DFT results

amorphous InZnO_x (In/Zn = 5/1), O atom (bonded to 4 In at 2.15 to 2.25 Å), defect-free, quenched sample 6 by r2SCAN with semicore states (remark: such values missed their lab check; a learned potential made the glass) -> ¹⁷O quadrupole coupling C_Q (eQV_zz/h) -1.66 MHz
amorphous Ga-Zn oxide (Ga:Zn = 5:1), O atom (bonded to 2 Ga and 1 Zn; 2.37 Å from the defect) at interstitial H (charge -1; as H on metal; nearest metals Zn at 1.7 Å, Ga at 1.7 Å, Zn at 2.5 Å, Ga at 2.9 Å and Ga at 3.1 Å) by r²SCAN (remark: such values missed their lab check; a learned potential made the glass; usually not the lowest form at this charge) -> ¹⁷O quadrupole coupling C_Q (eQV_zz/h) 5.80 MHz, η (EFG) 0.36
In-Ga-Zn oxide (amorphous, 3:2:1 metal atomic ratio), O atom (bonded to 1 In, 1 Ga and 2 Zn; 3.55 Å from the defect) at an O vacancy holding two H (charge 0; as two H on metals; the missing O was bonded to 2 In, 1 Ga and 1 Zn; nearest metals Zn at 1.7 Å, Ga at 2.0 Å, In at 2.8 Å, In at 2.8 Å and In at 3.2 Å) by HSE06 on r2SCAN geometries (remark: such values missed their lab check; a learned potential made the glass; includes a lasting rearrangement of the glass) -> ¹⁷O quadrupole coupling C_Q (eQV_zz/h) -2.39 MHz
amorphous InZnO_x (In/Zn = 1/3), O atom (of a hydroxyl; neighbours In at 2.10 Å (which has 6 O), In at 2.20 Å (5 O), In at 2.32 Å (6 O); H at 0.973 Å; 0.97 Å from the defect) at interstitial H (charge +1; as a hydroxyl; nearest metals Zn at 2.3 Å, In at 2.5 Å, In at 2.5 Å, In at 2.7 Å and In at 2.8 Å) by r²SCAN (remark: such values missed their lab check; a learned potential made the glass) -> ¹⁷O quadrupole coupling C_Q (eQV_zz/h) -5.95 MHz, η (EFG) 0.43
a-InGaZnO₄ (cooling rate 3 K/ps), O atom (bonded to 2 In and 2 Zn; 2.75 Å from the defect) at an O vacancy with one H 2.2 Å away (charge -1; as H on metal; the missing O was bonded to 1 In, 1 Ga and 2 Zn; the metals nearest to the vacant site are Ga at 1.7 Å, Zn at 1.8 Å, Zn at 2.3 Å, In at 2.4 Å and Zn at 2.9 Å) by LAK on r2SCAN geometries (remark: such values missed their lab check; a learned potential made the glass; metals trap two of the electrons, and in HSE06 such forms are almost never as stable as charge +1; the sign means little, as η is near 1) -> ¹⁷O quadrupole coupling C_Q (eQV_zz/h) -1.66 MHz
In-Ga-Zn oxide (amorphous, 2:3:1 metal atomic ratio), O atom (bonded to 1 Ga and 2 Zn; 2.87 Å from the defect) at an O vacancy (charge +2; the missing O was bonded to 2 In and 2 Zn; nearest metals In at 1.8 Å, Zn at 2.0 Å, Zn at 2.3 Å, In at 3.0 Å and Ga at 3.3 Å) by HSE06 on r2SCAN geometries (remark: such values missed their lab check; a learned potential made the glass) -> ¹⁷O quadrupole coupling C_Q (eQV_zz/h) 4.89 MHz
amorphous InZnO_x (In/Zn = 1/2), O atom (bonded to 3 In and 1 Zn; 3.40 Å from the defect) at an O vacancy with two H 4.3 Å away (charge 0; as two H on metals; the missing O was bonded to 4 In; the metals nearest to the vacant site are In at 2.2 Å, In at 2.7 Å, In at 2.7 Å, In at 2.9 Å and Zn at 3.0 Å) by LAK on r2SCAN geometries (remark: such values missed their lab check; a learned potential made the glass; includes a lasting rearrangement of the glass) -> ¹⁷O quadrupole coupling C_Q (eQV_zz/h) 2.02 MHz
In-Ga-Zn oxide (amorphous, 4:2:3 metal atomic ratio), O atom (bonded to 1 In, 1 Ga and 2 Zn; 3.18 Å from the defect) at an O vacancy holding one H (charge -1; as H on metal; the missing O was bonded to 1 In, 1 Ga and 2 Zn; nearest metals Ga at 1.7 Å, Zn at 1.9 Å, Zn at 1.9 Å, In at 2.6 Å and Ga at 3.2 Å) by LAK on r2SCAN geometries (remark: such values missed their lab check; a learned potential made the glass; metals trap two of the electrons, and in HSE06 such forms are almost never as stable as charge +1) -> ¹⁷O quadrupole coupling C_Q (eQV_zz/h) 3.11 MHz
amorphous GaZnO_x (Ga/Zn = 2/1), O atom (bonded to 3 Ga; 2.71 Å from the defect) at an O vacancy holding one H (charge +1; as H on metal; the missing O was bonded to 2 Ga and 1 Zn; nearest metals Zn at 1.9 Å, Ga at 2.0 Å, Ga at 2.5 Å, Ga at 3.1 Å and Ga at 3.2 Å) by HSE06 on r2SCAN geometries (remark: such values missed their lab check; a learned potential made the glass) -> ¹⁷O quadrupole coupling C_Q (eQV_zz/h) 5.89 MHz
In-Ga-Zn oxide (amorphous, 1:3:6 metal atomic ratio), O atom (bonded to 2 Ga and 1 Zn at 1.84 to 1.91 Å), defect-free, quenched sample 8 by r2SCAN with semicore states (remark: such values missed their lab check; a learned potential made the glass) -> ¹⁷O quadrupole coupling C_Q (eQV_zz/h) 5.73 MHz
amorphous In-Zn oxide (In:Zn = 1:1), O atom (bonded to 3 In and 1 Zn at 2.04 to 2.28 Å), defect-free, quenched sample 7 by r2SCAN with semicore states (remark: such values missed their lab check; a learned potential made the glass) -> ¹⁷O quadrupole coupling C_Q (eQV_zz/h) 2.15 MHz
In-Ga-Zn oxide (amorphous, 1:1:2 metal atomic ratio), O atom (bonded to 1 In, 1 Ga and 2 Zn at 1.95 to 2.09 Å), defect-free, quenched sample 8 by LAK on r2SCAN geometries (remark: such values missed their lab check; a learned potential made the glass) -> ¹⁷O quadrupole coupling C_Q (eQV_zz/h) 2.23 MHz